At the r²SCAN level, Ir migration by the vacancy mechanism in Ti5Si3 (space group P63/mcm) (on Ti's site, paired with a vacancy of Ti) shows a local magnetic moment on Ir in the most stable configuration of 0.01 μB, a relaxation volume in the lowest-energy state of -12.7 Å3, a d$_{min}$(Ir-Si) in the lowest-energy configuration of 2.50 Å and a d$_{min}$(Ir-Ti) in the lowest-energy configuration of 2.60 Å.